Relaxed structures from a DFT study of these cases:
- the reaction Cu(NH3)* + NH3(g) → Cu(NH3)2* at a top Cu atom (originally bonded to 3 Br) on CuBr(110)
- the reaction Cu(NH3)2* + Br* → Cu vacancy + CuBr(NH3)2(g) at a top Cu atom (originally bonded to 3 Br) on CuBr(110)
- the reaction Cu* + Br* → Cu vacancy + CuBr(g) at a top Cu atom (originally bonded to 3 Br) on CuBr(110)
- the reaction Cu* + Br* + 2 NH3(g) → Cu vacancy + CuBr(NH3)2(g) at a top Cu atom (originally bonded to 3 Br) on CuBr(110)
- the vacancy left by removing a top Cu atom (originally bonded to 3 Br) and 1 Br on CuBr(110)
- the etch reaction CuBr(s) + 2 NH3(g) → CuBr(NH3)2(g) of bulk CuBr (F-43m)
- a top Cu atom (originally bonded to 3 Br) carrying 1 NH3 on CuBr(110)
- a top Cu atom (originally bonded to 3 Br) carrying 2 NH3 on CuBr(110)

They can include metastable forms and reference structures, such as a clean host or a free molecule. Learned potentials proposed many of the starting structures, and made any amorphous part.

A slab (40 Br, 40 Cu, 6 H and 2 N atoms), relaxed in r2SCAN+rVV10 with the first 32 atoms held:
88
Lattice="13.7545 0 0 -4.5849 12.9679 0 0 0 27.5" pbc="T T F"
Br 12.509 0.682 6.001
Br 8.112 4.188 6
Br 3.34 7.166 6
Br -1.058 10.672 6
Br 5.654 1.017 6.257
Br 0.927 4.056 6.256
Br 10.239 7.501 6.258
Br 5.511 10.54 6.257
Cu -0.863 2.715 7.127
Cu 6.324 3.15 7.13
Cu 3.722 9.199 7.128
Cu -2.846 9.634 7.13
Cu 1.683 6.084 7.401
Cu 8.579 6.111 7.401
Cu -0.591 12.595 7.401
Cu 6.267 12.568 7.402
Cu 2.363 3.638 8.086
Cu 11.112 6.285 8.086
Cu 6.948 10.123 8.087
Cu 1.942 12.769 8.086
Cu 13.3 0.206 8.176
Br 8.934 0.932 8.152
Br 2.099 0.992 8.151
Cu 8.824 3.6 8.175
Cu 4.132 6.69 8.175
Br -0.235 7.415 8.151
Br 6.684 7.476 8.151
Cu -0.346 10.084 8.175
Br 11.373 3.94 8.522
Br 4.661 4.174 8.522
Br 2.203 10.424 8.522
Br 9.246 10.658 8.523
Cu 7.967 6.393 9.843
Cu 3.414 0.008 9.877
Cu 10.309 0.057 9.876
Cu 1.125 6.534 9.892
Br 5.694 0.835 10.247
Br 1.099 4.098 10.236
Br 10.248 7.309 10.228
Br 5.708 10.576 10.233
Br 12.591 0.819 10.373
Br 7.997 4.024 10.395
Br 3.381 7.354 10.357
Br -1.215 10.569 10.362
Cu 5.668 3.245 10.691
Cu 12.606 3.245 10.693
Cu 10.248 9.709 10.724
Cu 3.473 9.786 10.788
Br 6.937 7.333 12.023
Br 9.281 0.671 12.132
Br 2.341 0.917 12.064
Br -0.118 7.257 12.069
Cu 6.917 0.687 12.355
Cu 1.829 3.424 12.424
Br 11.245 4.167 12.425
Br 4.326 4.281 12.396
Cu 11.125 6.829 12.399
Cu 6.244 9.732 12.398
Cu 0.048 0.295 12.523
Cu 4.6 6.993 12.515
Cu -0.308 9.673 12.491
Br 2.049 10.698 12.459
Br 8.977 10.672 12.477
Cu 8.739 2.895 12.642
Cu -0.596 2.742 13.142
Cu 6.195 2.969 13.173
Cu -2.878 9.348 13.182
Cu 3.899 9.39 13.313
Cu 8.638 6.469 13.429
Cu 1.377 6.05 13.469
Cu -0.825 12.653 13.503
Br 7.875 4.322 14.326
Br 12.531 0.825 14.434
Br 5.627 0.925 14.371
Br 3.191 7.291 14.39
Br -1.223 10.574 14.502
Br 0.992 4.002 14.57
Br 10.447 7.363 14.619
Br 5.703 10.293 14.59
H 4.991 12.756 14.968
H 8.18 0.634 15.089
H 10.666 4.537 15.303
N 9.106 0.525 15.501
Cu 10.117 2.129 15.493
H 12.033 3.675 15.532
N 11.059 3.754 15.824
H 8.962 0.151 16.435
H 11.061 4.025 16.803

A slab (40 Br, 40 Cu, 6 H and 2 N atoms), relaxed in r2SCAN+rVV10 with the first 32 atoms held:
88
Lattice="13.7545 0 0 -4.5849 12.9679 0 0 0 27.5" pbc="T T F"
Br 12.509 0.682 6.001
Br 8.112 4.188 6
Br 3.34 7.166 6
Br -1.058 10.672 6
Br 5.654 1.017 6.257
Br 0.927 4.056 6.256
Br 10.239 7.501 6.258
Br 5.511 10.54 6.257
Cu -0.863 2.715 7.127
Cu 6.324 3.15 7.13
Cu 3.722 9.199 7.128
Cu -2.846 9.634 7.13
Cu 1.683 6.084 7.401
Cu 8.579 6.111 7.401
Cu -0.591 12.595 7.401
Cu 6.267 12.568 7.402
Cu 2.363 3.638 8.086
Cu 11.112 6.285 8.086
Cu 6.948 10.123 8.087
Cu 1.942 12.769 8.086
Cu 13.3 0.206 8.176
Br 8.934 0.932 8.152
Br 2.099 0.992 8.151
Cu 8.824 3.6 8.175
Cu 4.132 6.69 8.175
Br -0.235 7.415 8.151
Br 6.684 7.476 8.151
Cu -0.346 10.084 8.175
Br 11.373 3.94 8.522
Br 4.661 4.174 8.522
Br 2.203 10.424 8.522
Br 9.246 10.658 8.523
Cu 3.447 0.002 9.841
Cu 10.3 0.061 9.881
Cu 7.917 6.475 9.909
Cu 1.183 6.56 9.864
Br 1.122 4.117 10.242
Br 10.233 7.289 10.214
Br 5.732 10.584 10.236
Br 5.707 0.819 10.259
Br 7.949 4.075 10.347
Br 12.582 0.845 10.372
Br 3.414 7.394 10.384
Br -1.178 10.562 10.377
Cu 5.677 3.222 10.694
Cu -1.081 3.264 10.804
Cu 10.317 9.662 10.791
Cu 3.494 9.858 10.763
Br 2.38 0.826 12.046
Br 9.245 0.719 12.098
Br -0.11 7.179 12.058
Br 6.811 7.314 12.08
Cu 6.871 0.521 12.431
Cu 1.575 3.126 12.425
Br 4.275 4.09 12.43
Br 11.133 4.22 12.371
Cu 11.124 6.772 12.421
Cu 6.437 9.883 12.402
Br 8.906 10.72 12.407
Br 2.083 10.807 12.408
Cu 8.692 2.965 12.495
Cu 4.436 6.495 12.471
Cu -1.383 9.173 12.458
Cu 0.066 0.856 12.557
Cu 6.264 2.908 13.175
Cu 9.981 8.843 13.239
Cu -0.789 3.073 13.407
Cu 8.603 6.587 13.414
Cu 4.068 10.067 13.374
Cu 1.617 6.343 13.53
Cu -0.797 12.636 13.614
Br 7.912 4.296 14.297
Br 3.408 7.587 14.329
Br 12.47 0.975 14.441
Br -1.408 10.531 14.391
Br 5.601 0.924 14.453
Br 1.047 4.241 14.463
H 9.805 0.097 14.731
Br 5.975 10.213 14.683
Br 10.45 7.139 14.773
H 8.658 1.154 15.209
H 1.052 10.606 15.282
N 9.071 0.248 15.424
Cu 3.224 11.786 15.419
H 2.238 9.527 15.582
N 1.909 10.463 15.822
H 9.546 0.342 16.317
H 1.638 10.445 16.8

A slab (40 Br, 40 Cu, 6 H and 2 N atoms), relaxed in r2SCAN+rVV10 with the first 32 atoms held:
88
Lattice="13.7545 0 0 -4.5849 12.9679 0 0 0 27.5" pbc="T T F"
Br 12.509 0.682 6.001
Br 8.112 4.188 6
Br 3.34 7.166 6
Br -1.058 10.672 6
Br 5.654 1.017 6.257
Br 0.927 4.056 6.256
Br 10.239 7.501 6.258
Br 5.511 10.54 6.257
Cu -0.863 2.715 7.127
Cu 6.324 3.15 7.13
Cu 3.722 9.199 7.128
Cu -2.846 9.634 7.13
Cu 1.683 6.084 7.401
Cu 8.579 6.111 7.401
Cu -0.591 12.595 7.401
Cu 6.267 12.568 7.402
Cu 2.363 3.638 8.086
Cu 11.112 6.285 8.086
Cu 6.948 10.123 8.087
Cu 1.942 12.769 8.086
Cu 13.3 0.206 8.176
Br 8.934 0.932 8.152
Br 2.099 0.992 8.151
Cu 8.824 3.6 8.175
Cu 4.132 6.69 8.175
Br -0.235 7.415 8.151
Br 6.684 7.476 8.151
Cu -0.346 10.084 8.175
Br 11.373 3.94 8.522
Br 4.661 4.174 8.522
Br 2.203 10.424 8.522
Br 9.246 10.658 8.523
Cu 3.453 0.007 9.839
Cu 10.309 0.064 9.878
Cu 7.926 6.47 9.901
Cu 1.186 6.558 9.862
Br 1.119 4.116 10.243
Br 10.237 7.29 10.213
Br 5.733 10.586 10.237
Br 5.712 0.82 10.262
Br 7.948 4.074 10.347
Br 12.59 0.848 10.374
Br 3.415 7.391 10.383
Br -1.179 10.565 10.377
Cu 5.669 3.223 10.692
Cu -1.093 3.27 10.791
Cu 10.314 9.662 10.791
Cu 3.494 9.853 10.759
Br 2.388 0.835 12.045
Br 9.256 0.718 12.098
Br -0.115 7.186 12.054
Br 6.83 7.321 12.074
Cu 6.885 0.52 12.431
Cu 1.579 3.135 12.427
Br 4.278 4.1 12.431
Br 11.134 4.221 12.374
Cu 11.127 6.773 12.423
Cu 6.437 9.894 12.403
Br 8.912 10.727 12.41
Br 2.091 10.808 12.411
Cu 8.683 2.958 12.495
Cu 4.484 6.509 12.459
Cu -1.376 9.186 12.458
Cu 0.076 0.837 12.564
Cu 6.256 2.903 13.173
Cu 9.989 8.847 13.242
Cu -0.792 3.058 13.395
Cu 8.61 6.579 13.417
Cu 4.067 10.042 13.378
Cu 1.582 6.338 13.538
Cu -0.799 12.634 13.609
Br 7.906 4.296 14.294
Br 3.397 7.566 14.311
Br 12.473 0.965 14.442
Br -1.408 10.532 14.396
Br 5.604 0.917 14.45
Br 1.035 4.233 14.468
H 9.811 0.071 14.74
Br 5.975 10.187 14.689
Br 10.453 7.141 14.777
H 8.649 1.128 15.182
H 1.049 10.592 15.289
N 9.065 0.229 15.419
Cu 3.226 11.76 15.423
H 2.234 9.506 15.571
N 1.909 10.441 15.821
H 9.526 0.343 16.318
H 1.645 10.415 16.802

A slab (40 Br, 40 Cu, 6 H and 2 N atoms), relaxed in r2SCAN+rVV10 with the first 32 atoms held:
88
Lattice="13.7545 0 0 -4.5849 12.9679 0 0 0 27.5" pbc="T T F"
Br 12.509 0.682 6.001
Br 8.112 4.188 6
Br 3.34 7.166 6
Br -1.058 10.672 6
Br 5.654 1.017 6.257
Br 0.927 4.056 6.256
Br 10.239 7.501 6.258
Br 5.511 10.54 6.257
Cu -0.863 2.715 7.127
Cu 6.324 3.15 7.13
Cu 3.722 9.199 7.128
Cu -2.846 9.634 7.13
Cu 1.683 6.084 7.401
Cu 8.579 6.111 7.401
Cu -0.591 12.595 7.401
Cu 6.267 12.568 7.402
Cu 2.363 3.638 8.086
Cu 11.112 6.285 8.086
Cu 6.948 10.123 8.087
Cu 1.942 12.769 8.086
Cu 13.3 0.206 8.176
Br 8.934 0.932 8.152
Br 2.099 0.992 8.151
Cu 8.824 3.6 8.175
Cu 4.132 6.69 8.175
Br -0.235 7.415 8.151
Br 6.684 7.476 8.151
Cu -0.346 10.084 8.175
Br 11.373 3.94 8.522
Br 4.661 4.174 8.522
Br 2.203 10.424 8.522
Br 9.246 10.658 8.523
Cu 7.979 6.416 9.841
Cu 3.427 0.042 9.877
Cu 10.304 0.091 9.906
Cu 1.118 6.509 9.885
Br 1.08 4.08 10.235
Br 10.261 7.296 10.237
Br 5.727 10.579 10.233
Br 5.7 0.837 10.255
Br -1.22 10.592 10.346
Br 12.61 0.82 10.39
Br 7.978 4.04 10.374
Br 3.376 7.343 10.358
Cu 5.659 3.241 10.718
Cu 12.569 3.242 10.73
Cu 10.256 9.689 10.66
Cu 3.506 9.777 10.781
Br 2.341 0.918 12.091
Br -0.12 7.248 12.055
Br 6.965 7.292 12.052
Br 9.285 0.647 12.159
Cu 6.933 0.714 12.377
Cu 1.816 3.456 12.428
Br 11.219 4.178 12.449
Br 4.316 4.283 12.412
Cu 11.131 6.735 12.411
Cu 6.144 9.598 12.386
Cu -0.276 9.667 12.428
Br 2.032 10.691 12.418
Br 9.024 10.686 12.429
Cu 8.65 2.871 12.534
Cu 4.608 7.036 12.506
Cu 0.072 0.31 12.62
Cu -2.846 9.288 13.088
Cu -0.632 2.819 13.214
Cu 6.171 2.979 13.22
Cu 3.824 9.376 13.329
Cu 1.436 6.114 13.428
Cu -0.697 12.576 13.367
Cu 8.623 6.321 13.484
Br 5.625 0.893 14.384
Br 12.4 0.87 14.395
Br 7.935 4.203 14.362
Br 3.239 7.282 14.431
Br 5.628 10.423 14.504
Br -1.215 10.545 14.455
Br 0.981 4.074 14.563
Br 10.395 7.41 14.589
H 1.627 1.692 15.283
H 8.028 10.797 15.296
H 2.89 0.666 15.422
H 9.415 9.953 15.439
Cu -3.841 12.376 15.605
N 1.96 0.871 15.789
N 8.914 10.761 15.805
H 2.087 1.16 16.755
H 8.681 10.547 16.771

A molecule (1 Br, 1 Cu, 6 H and 2 N atoms), relaxed in r2SCAN+rVV10:
10
pbc="F F F"
Cu 0 0 -0.001
Br 1.727 -0.146 1.731
N -0.715 -1.8 0.128
H -0.595 -2.377 -0.697
H -1.687 -1.87 0.405
H -0.144 -2.193 0.874
N 0.282 1.837 -0.561
H 0.588 1.959 -1.52
H 1.042 2.123 0.052
H -0.498 2.466 -0.411
